Relaxed structures from a DFT study of the gas-phase silylation Ir(hfac)(CO)2 + Si2H6 → Ir(SiH3)(CO)2 + SiH3OC(CF3)(CHC(CF3)(O)); hfac: hexafluoroacetylacetonate

They can include metastable forms and fragments. Learned potentials proposed many of the starting structures.

An intermediate (7 C, 6 F, 7 H, 1 Ir, 4 O and 2 Si atoms, singlet), relaxed in ωB97X-D3(BJ):
27
pbc="F F F"
Ir -0.276 1.221 -0.668
C 1.512 1.989 -1.298
O 2.441 2.446 -1.749
C -1.172 2.827 -0.472
O -1.746 3.804 -0.352
O 0.482 -0.704 -0.94
C 0.91 -1.483 -0.039
C 1.077 -1.263 1.325
H 1.455 -2.079 1.935
C 0.789 -0.033 1.949
O 0.352 1.017 1.437
C 1.046 0.1 3.471
F -0.082 0.457 4.098
F 1.97 1.049 3.691
F 1.487 -1.04 4.024
C 1.292 -2.862 -0.623
F 0.223 -3.429 -1.198
F 1.759 -3.706 0.309
F 2.243 -2.712 -1.558
Si -1.116 1.173 -2.872
H -0.429 2.173 -3.741
H -2.571 1.481 -2.945
H -0.88 -0.178 -3.437
Si -2.359 0.14 -0.179
H -2.726 -0.808 -1.264
H -3.503 1.07 0.021
H -2.178 -0.648 1.074

An intermediate (7 C, 6 F, 7 H, 1 Ir, 4 O and 2 Si atoms, singlet), relaxed in ωB97X-D3(BJ):
27
pbc="F F F"
Ir 0.1 1.03 -0.975
C 0.74 1.369 -2.677
O 1.157 1.573 -3.719
C -1.759 1.846 -1.223
O -2.73 2.405 -1.366
O -0.563 -1.039 -1.355
C -0.833 -1.872 -0.466
C -0.9 -1.679 0.929
H -1.152 -2.529 1.558
C -0.671 -0.45 1.54
O -0.354 0.663 1.028
C -0.82 -0.342 3.075
F -1.795 0.53 3.375
F 0.323 0.1 3.616
F -1.124 -1.516 3.648
C -1.15 -3.279 -1.033
F -2.26 -3.222 -1.786
F -1.35 -4.192 -0.07
F -0.14 -3.702 -1.803
Si 1.015 3.114 -0.355
H 0.99 3.22 1.125
H 0.227 4.248 -0.921
H 2.415 3.294 -0.829
Si 2.304 0.254 -0.438
H 3.294 0.4 -1.539
H 2.205 -1.194 -0.095
H 2.835 0.969 0.753
